Relaxed structures from a DFT study of interstitial Mg in GaAl7N8 (Cm)

They can include metastable forms and reference structures, such as a clean host or a free molecule. Learned potentials proposed many of the starting structures, and made any amorphous part.

A periodic cell (Al28Ga4MgN32, charge +2), relaxed in r2SCAN with forces of up to 0.16 eV/Å left:
65
Lattice="-5.0094 -6.2314 -5.3961 5.0094 -6.2314 5.3961 -5.0098 -6.2314 5.3975" pbc="T T T"
Al -5.06 -7.793 -2.673
N -4.444 -9.348 -1.817
N -4.439 -6.229 -1.803
Al -2.536 -6.23 -1.807
Al -2.447 -3.116 -1.848
Al -2.59 -9.347 -1.702
N -6.922 -12.45 0.008
Al -5.024 -12.462 0.01
Ga -0.061 -12.482 0.026
N -7.005 -9.347 -0.005
Ga -5.059 -9.348 0.024
N -1.933 -9.347 0.031
Al -0.032 -9.348 -0.004
N -2.004 -6.232 0
Ga -0.062 -6.213 0.026
N -1.953 -3.116 -0.012
Al -0.041 -3.116 0.007
Al -7.534 -10.902 0.896
N -4.418 -10.94 0.932
Al -2.53 -10.901 0.927
N 0.59 -10.887 0.879
N -4.418 -7.755 0.932
Al -2.53 -7.794 0.927
N 0.59 -7.808 0.879
Al -2.531 -4.666 0.904
N 0.552 -4.636 0.946
N 0.552 -1.597 0.946
Al -0.007 -10.924 2.648
Al -0.008 -7.771 2.647
N -6.885 -14.042 2.695
N -1.956 -14.016 2.705
N -6.91 -10.927 2.688
Al -5.018 -10.876 2.705
N -1.894 -10.889 2.71
Al -5.018 -7.819 2.705
N -1.894 -7.806 2.71
N -1.956 -4.678 2.705
Al -0.05 -4.67 2.723
Al -4.882 -13.841 2.816
N 0.674 -9.347 3.413
N -4.479 -15.579 3.544
Al -2.538 -15.579 3.593
N -4.348 -12.353 3.629
Al -2.459 -12.432 3.612
N -4.431 -9.347 3.619
Al -2.527 -9.347 3.599
N -4.348 -6.341 3.629
Al -2.46 -6.262 3.612
N 0.571 -6.234 3.594
Al 2.474 -6.233 3.59
Ga 0.135 -9.347 5.151
N -1.912 -12.476 5.404
Al -0.015 -12.464 5.406
N -1.939 -9.347 5.431
N 3.006 -6.231 5.396
Al -2.525 -14.024 6.293
Al -2.608 -10.99 6.265
N 0.55 -10.888 6.344
N 0.55 -7.807 6.344
Al 2.478 -7.797 6.3
Al -2.608 -7.705 6.265
Mg -0.912 -9.347 7.172
N -1.901 -13.999 8.084
N -1.876 -10.884 8.091
Al 0.127 -11.085 8.212

A periodic cell (Al28Ga4MgN32), relaxed in r2SCAN with forces of up to 0.28 eV/Å left:
65
Lattice="-5.0094 -6.2314 -5.3961 5.0094 -6.2314 5.3961 -5.0098 -6.2314 5.3975" pbc="T T T"
Ga -4.982 -6.214 -5.362
Al -4.995 -7.818 -2.715
N -4.574 -6.201 -1.856
Al -2.731 -6.123 -1.901
Al -7.462 -9.354 -1.792
N -4.362 -9.327 -1.809
Al -2.496 -9.349 -1.772
Al -2.46 -3.104 -1.739
Ga -1.062 -7.261 -0.578
Al -4.964 -12.45 0.039
N -6.867 -12.446 0.043
N -6.913 -9.372 -0.001
Ga -5.004 -9.378 -0.003
N -2.546 -6.253 0.006
Al -4.885 -6.21 0.045
N -1.922 -12.438 0.055
N -1.917 -9.279 0.059
N -1.863 -3.138 0.051
Al -7.472 -10.892 0.918
N -4.37 -10.91 0.924
Al -2.489 -10.884 0.945
N 0.66 -10.872 0.934
N 0.647 -1.57 0.927
N -4.56 -7.807 1.025
Al -2.546 -4.645 0.956
N 0.748 -4.553 1.013
N 0.872 -7.951 1.121
Al -2.722 -7.838 1.089
N -1.843 -14.062 2.694
Al -4.863 -13.971 2.736
N -6.884 -10.887 2.726
Al -4.94 -10.899 2.721
N -1.835 -10.802 2.695
Al 0.009 -10.817 2.684
N -1.87 -7.774 2.744
Al 0.072 -7.789 2.748
N -1.852 -4.682 2.709
Al 0.05 -4.674 2.705
N -6.921 -13.961 2.751
Al -5.002 -7.784 2.833
N -4.122 -12.388 3.381
Al -2.279 -12.429 3.521
N -4.335 -15.587 3.618
N 0.665 -9.353 3.635
N -4.328 -6.22 3.606
Al -2.436 -6.211 3.641
N 0.623 -6.213 3.643
N -4.375 -9.345 3.65
Al -2.48 -9.329 3.652
Al 2.519 -6.214 3.657
Mg -4.079 -12.466 5.417
N -1.893 -12.44 5.443
N -1.903 -9.296 5.435
Ga 0.026 -9.313 5.439
Al -4.859 -15.527 5.452
Al -4.954 -9.375 5.454
Al -2.479 -7.756 6.316
Al 2.543 -7.792 6.32
N 0.656 -7.747 6.333
Al -2.296 -14.082 6.419
N 0.561 -10.877 6.396
Al -2.376 -10.818 6.396
N -1.839 -14 8.24
N -1.844 -10.889 8.194
Al 0.042 -10.893 8.173

A periodic cell (Al56Ga8MgN64), relaxed in r2SCAN with forces of up to 0.16 eV/Å left:
129
Lattice="-10.0192 -6.2314 0.0014 10.0192 -6.2314 -0.0014 -0.0004 -6.2314 10.7936" pbc="T T T"
N -1.959 -9.314 0.025
Al 0.114 -9.335 0.015
N -6.903 -6.229 0.001
Al -4.958 -6.224 0.007
N 3.056 -6.227 0.004
Al 4.996 -6.23 0.005
N -1.908 -3.13 0.003
Al 0.015 -3.135 0.012
Al -2.516 -10.915 0.916
N 0.618 -10.898 0.92
Al 2.52 -10.921 0.904
Al -7.515 -7.768 0.904
Al 7.519 -7.795 0.901
N 5.617 -7.75 0.92
Al -2.55 -4.66 0.918
N 5.604 -4.71 0.924
N 0.606 -1.582 0.914
Al 2.635 -7.876 0.985
N -4.561 -7.805 0.982
N -4.442 -4.671 0.956
N 0.678 -4.563 0.974
Al 2.551 -4.591 0.965
N 0.813 -7.966 1.081
Al -2.74 -7.845 1.058
Al -4.992 -10.905 2.72
N -1.901 -10.892 2.699
Al 0.007 -10.895 2.699
N 3.092 -10.905 2.713
Al 4.987 -10.898 2.717
N -6.968 -7.784 2.726
N -1.908 -7.792 2.716
Al 0.025 -7.804 2.71
Al 5.063 -7.788 2.728
N 8.117 -7.798 2.696
N -1.901 -4.685 2.69
Al 0.007 -4.682 2.681
N 3.139 -4.668 2.735
Al 0.005 -1.567 2.694
Al -5.092 -7.793 2.757
N 3.19 -7.786 2.762
Al -2.467 -12.462 3.598
N 0.569 -12.462 3.597
Al 2.465 -12.452 3.605
Al -7.53 -9.35 3.615
N 0.616 -9.356 3.59
N 5.623 -9.356 3.607
Al 7.519 -9.358 3.591
N -4.418 -9.34 3.606
Al -2.515 -9.349 3.612
Al 2.51 -9.341 3.607
N -4.402 -6.234 3.561
Al -2.501 -6.225 3.605
N 0.598 -6.234 3.601
Al 2.504 -6.235 3.598
N 5.664 -6.222 3.569
N 0.603 -3.124 3.568
N -1.902 -12.459 5.404
Al 0.007 -12.458 5.401
N 3.047 -12.456 5.4
Ga 5.001 -12.454 5.401
N -6.914 -9.348 5.399
Al -5.01 -9.343 5.397
N -1.963 -9.338 5.398
Ga -0.011 -9.341 5.397
N 3.107 -9.343 5.399
Al 5.01 -9.347 5.391
N 8.06 -9.342 5.398
N -1.904 -6.227 5.396
Al 0.002 -6.232 5.389
N 3.049 -6.228 5.398
Ga 4.998 -6.226 5.39
Ga -0.009 -3.119 5.393
Al -2.515 -14.013 6.283
N 0.617 -14.003 6.294
Al 2.511 -14.026 6.294
Al -7.533 -10.901 6.293
N -4.397 -10.866 6.31
Al -2.505 -10.894 6.285
N 0.607 -10.915 6.291
Al 2.498 -10.889 6.3
N 5.643 -10.868 6.309
Al 7.528 -10.906 6.294
N -4.385 -7.816 6.309
Al -2.497 -7.778 6.3
N 0.6 -7.751 6.317
Al 2.489 -7.791 6.294
N 5.614 -7.82 6.31
N 0.599 -4.712 6.309
N 3.171 -14.053 8.069
N -1.943 -13.98 8.11
Al 0.102 -14.001 8.095
N -6.935 -10.898 8.074
Al -5.07 -10.87 8.06
N -1.904 -10.903 8.083
Al 0.024 -10.913 8.075
Al 5.041 -10.885 8.078
N 8.121 -10.906 8.098
N 3.177 -10.849 8.065
Al -4.969 -7.801 8.086
N -1.903 -7.777 8.097
Al 0.005 -7.787 8.098
N 3.071 -7.801 8.085
Al 4.948 -7.803 8.065
Al 0.019 -4.686 8.092
N 0.828 -12.406 8.742
N -4.574 -12.447 8.924
Al -2.748 -12.363 8.864
Al 2.651 -12.444 8.876
N -4.366 -9.359 8.946
Al -2.53 -15.605 8.973
N 0.647 -15.622 8.963
Al 2.526 -15.584 8.977
Al -7.49 -12.461 8.996
N 5.591 -12.456 8.996
Al 7.505 -12.462 8.992
Al -2.472 -9.341 8.991
N 0.576 -9.349 8.987
Al 2.476 -9.349 8.979
N 5.622 -9.328 8.954
N 0.625 -6.238 8.954
Ga -1.082 -13.579 10.151
N 3.094 -15.608 10.77
N -2.485 -12.5 10.766
Mg 0.848 -12.477 10.777
N 8.054 -12.458 10.789
Ga -4.995 -9.351 10.78
Ga 4.966 -9.368 10.777
N 3.043 -9.328 10.772
Ga -0.002 -6.235 10.786

A periodic cell (Al28Ga4MgN32), relaxed in HSE06 with forces of up to 0.12 eV/Å left:
65
Lattice="-5.0094 -6.2314 -5.3961 5.0094 -6.2314 5.3961 -5.0098 -6.2314 5.3975" pbc="T T T"
Ga -4.983 -6.216 -5.36
Al -4.992 -7.817 -2.716
N -4.58 -6.198 -1.852
Al -2.744 -6.113 -1.908
Al -7.458 -9.356 -1.795
N -4.365 -9.329 -1.808
Al -2.5 -9.347 -1.772
Al -2.462 -3.101 -1.739
Ga -1.068 -7.283 -0.59
N -6.867 -12.446 0.046
Al -4.962 -12.449 0.042
N -6.912 -9.37 -0.001
Ga -5.003 -9.375 -0.001
N -2.524 -6.261 0.001
Al -4.908 -6.21 0.044
N -1.864 -3.139 0.05
N -1.921 -12.435 0.055
N -1.914 -9.265 0.059
Al -7.47 -10.89 0.919
N -4.369 -10.905 0.924
Al -2.487 -10.878 0.942
N 0.662 -10.879 0.933
N 0.649 -1.571 0.925
N -4.564 -7.801 1.025
Al -2.539 -4.651 0.953
N 0.747 -4.555 1.012
N 0.875 -7.956 1.124
Al -2.733 -7.837 1.1
N -1.841 -14.061 2.692
Al -4.852 -13.972 2.733
N -6.887 -10.884 2.728
Al -4.939 -10.901 2.722
N -1.835 -10.797 2.694
Al 0.009 -10.812 2.683
N -1.874 -7.774 2.748
Al 0.072 -7.789 2.746
N -1.852 -4.686 2.708
Al 0.05 -4.676 2.704
N -6.921 -13.952 2.762
Al -5.003 -7.784 2.837
N -4.117 -12.388 3.373
Al -2.281 -12.427 3.516
N -4.329 -15.589 3.616
N 0.662 -9.35 3.638
N -4.375 -9.347 3.65
N -4.33 -6.219 3.609
Al -2.437 -6.211 3.644
N 0.623 -6.215 3.644
Al -2.48 -9.327 3.657
Al 2.518 -6.21 3.657
Mg -4.087 -12.471 5.412
N -1.901 -12.439 5.441
N -1.902 -9.296 5.44
Ga 0.027 -9.319 5.439
Al -4.848 -15.532 5.452
Al -4.954 -9.377 5.454
Al -2.476 -7.755 6.323
N 0.657 -7.752 6.327
Al 2.545 -7.791 6.318
Al -2.3 -14.083 6.423
N 0.568 -10.887 6.392
Al -2.38 -10.819 6.398
N -1.84 -13.997 8.241
N -1.843 -10.885 8.196
Al 0.046 -10.893 8.172

A periodic cell (Al28Ga4MgN32), relaxed in DD-RSH-CAM with forces of up to 0.13 eV/Å left:
65
Lattice="-5.0094 -6.2314 -5.3961 5.0094 -6.2314 5.3961 -5.0098 -6.2314 5.3975" pbc="T T T"
Ga -4.98 -6.216 -5.359
Al -4.993 -7.816 -2.716
N -4.58 -6.196 -1.852
Al -2.749 -6.109 -1.907
Al -7.455 -9.357 -1.796
N -4.367 -9.33 -1.811
Al -2.503 -9.347 -1.773
Al -2.462 -3.101 -1.74
Ga -1.079 -7.285 -0.592
N -6.867 -12.446 0.046
Al -4.96 -12.45 0.042
N -6.912 -9.37 -0.001
Ga -5.002 -9.375 0
N -2.529 -6.264 -0.001
Al -4.909 -6.21 0.045
N -1.921 -12.434 0.055
N -1.916 -9.258 0.057
N -1.866 -3.14 0.05
Al -7.47 -10.89 0.919
N -4.369 -10.907 0.925
Al -2.487 -10.877 0.941
N 0.663 -10.876 0.935
N 0.649 -1.573 0.928
N -4.563 -7.799 1.027
Al -2.541 -4.654 0.951
N 0.749 -4.557 1.011
N 0.877 -7.956 1.125
Al -2.737 -7.834 1.103
N -1.84 -14.06 2.692
Al -4.844 -13.971 2.735
N -6.888 -10.884 2.728
Al -4.936 -10.903 2.722
N -1.834 -10.797 2.693
Al 0.008 -10.812 2.683
N -1.876 -7.774 2.748
Al 0.074 -7.79 2.746
N -1.852 -4.687 2.707
Al 0.051 -4.678 2.701
N -6.921 -13.95 2.768
Al -5.004 -7.784 2.836
N -4.114 -12.386 3.373
Al -2.284 -12.425 3.513
N -4.324 -15.591 3.615
N 0.662 -9.351 3.636
N -4.375 -9.346 3.65
N -4.331 -6.22 3.607
Al -2.438 -6.211 3.644
N 0.625 -6.215 3.644
Al -2.479 -9.327 3.658
Al 2.52 -6.21 3.658
Mg -4.084 -12.473 5.411
N -1.905 -12.44 5.441
N -1.902 -9.296 5.442
Ga 0.028 -9.318 5.44
Al -4.84 -15.53 5.453
Al -4.952 -9.379 5.455
Al -2.476 -7.756 6.324
Al 2.545 -7.79 6.318
N 0.658 -7.75 6.329
Al -2.304 -14.085 6.424
N 0.568 -10.889 6.392
Al -2.383 -10.819 6.398
N -1.838 -13.998 8.241
N -1.842 -10.883 8.195
Al 0.047 -10.893 8.17

A periodic cell (Al28Ga4MgN32, charge +1, net moment 1 μB), relaxed in HSE06 with forces of up to 0.13 eV/Å left:
65
Lattice="-5.0094 -6.2314 -5.3961 5.0094 -6.2314 5.3961 -5.0098 -6.2314 5.3975" pbc="T T T"
Al -4.994 -7.777 -2.7
N -4.35 -9.252 -1.762
Al -2.463 -9.31 -1.772
N -4.453 -6.232 -1.799
Al -2.463 -3.153 -1.772
Al -2.519 -6.232 -1.736
N -6.938 -12.463 0.028
N -1.985 -12.463 0.008
Ga -0.038 -12.463 0.022
N -7.018 -9.355 0.001
Ga -5.09 -9.341 0.016
N -1.919 -9.346 0.023
Al -0.012 -9.317 0.024
Al -4.997 -6.232 0.026
N -1.919 -3.118 0.023
Al -0.012 -3.146 0.024
N -2.283 -6.232 0.131
Al -7.543 -10.911 0.928
N -4.425 -10.914 0.865
Al -2.526 -10.905 0.904
N 0.591 -10.871 0.918
Al -2.684 -7.881 0.899
Al -2.684 -4.583 0.899
N 0.592 -1.593 0.918
N -4.531 -7.795 0.976
N 0.584 -7.784 0.974
N 0.584 -4.679 0.973
Mg -0.908 -6.231 1.599
Al -5.002 -14.028 2.646
Al -5.002 -10.899 2.645
N -1.863 -14.072 2.679
N -6.903 -13.998 2.715
N -6.903 -10.929 2.715
N -1.863 -10.854 2.679
Al 0.015 -10.917 2.696
N -1.871 -7.765 2.688
N -1.871 -4.698 2.689
Al 0.119 -7.948 2.812
Al -5.074 -7.791 2.75
Al 0.119 -4.516 2.811
N -4.168 -12.463 3.248
Al -2.344 -12.463 3.527
N -4.437 -15.569 3.602
Al -2.529 -15.58 3.594
N -4.437 -9.357 3.602
N 0.659 -9.443 3.634
Al -2.529 -9.346 3.594
N -4.428 -6.232 3.582
N 0.533 -6.231 3.558
Al 2.463 -6.232 3.611
Al -2.558 -6.232 3.67
Ga -4.784 -12.463 4.998
N -1.929 -12.463 5.391
Ga -0.081 -9.354 5.413
N -2.009 -9.34 5.397
Al -0.026 -6.232 5.397
Al -2.517 -14.015 6.315
Al -2.517 -10.912 6.316
Al -2.533 -7.784 6.324
N 0.585 -7.781 6.261
Al 2.483 -7.789 6.3
N 0.478 -10.9 6.372
N -1.958 -14.025 8.131
N -1.958 -10.901 8.131
Al -0.065 -10.904 8.146

A periodic cell (Al28Ga4MgN32, charge +1, net moment 1 μB), relaxed in DD-RSH-CAM with forces of up to 0.10 eV/Å left:
65
Lattice="-5.0094 -6.2314 -5.3961 5.0094 -6.2314 5.3961 -5.0098 -6.2314 5.3975" pbc="T T T"
Al -4.995 -7.775 -2.702
N -4.352 -9.254 -1.767
Al -2.464 -9.311 -1.774
N -4.45 -6.232 -1.796
Al -2.463 -3.152 -1.774
Al -2.515 -6.232 -1.735
N -6.942 -12.463 0.026
N -1.989 -12.463 0.007
Ga -0.038 -12.463 0.025
N -7.021 -9.354 -0.001
Ga -5.088 -9.342 0.02
N -1.927 -9.344 0.022
Al -0.019 -9.314 0.024
Al -5 -6.232 0.027
N -1.927 -3.12 0.022
Al -0.019 -3.149 0.024
N -2.279 -6.232 0.134
Al -7.541 -10.911 0.926
N -4.421 -10.921 0.869
Al -2.523 -10.905 0.905
N 0.594 -10.863 0.919
Al -2.682 -7.877 0.901
Al -2.682 -4.587 0.901
N 0.594 -1.601 0.919
N -4.526 -7.791 0.977
N 0.585 -7.781 0.973
N 0.585 -4.682 0.973
Mg -0.916 -6.232 1.606
Al -5.003 -14.028 2.646
Al -5.003 -10.899 2.646
N -1.862 -14.072 2.68
N -6.906 -13.999 2.713
N -6.906 -10.927 2.713
N -1.862 -10.854 2.68
Al 0.015 -10.92 2.695
Al -5.074 -7.795 2.749
N -1.871 -7.76 2.69
N -1.871 -4.703 2.69
Al 0.118 -7.946 2.809
Al 0.118 -4.517 2.809
N -4.167 -12.463 3.252
Al -2.343 -12.463 3.52
N -4.435 -15.568 3.605
Al -2.529 -15.581 3.593
N -4.435 -9.358 3.604
N 0.658 -9.441 3.629
Al -2.529 -9.345 3.593
N -4.431 -6.232 3.58
N 0.535 -6.232 3.556
Al 2.466 -6.232 3.61
Al -2.561 -6.232 3.671
Ga -4.774 -12.463 5.006
N -1.934 -12.463 5.387
Ga -0.078 -9.353 5.416
N -2.012 -9.34 5.395
Al -0.03 -6.232 5.396
Al -2.514 -14.015 6.316
Al -2.514 -10.911 6.315
Al -2.532 -7.784 6.322
N 0.588 -7.774 6.265
Al 2.486 -7.79 6.301
N 0.483 -10.904 6.373
N -1.958 -14.024 8.13
N -1.958 -10.902 8.129
Al -0.064 -10.9 8.146
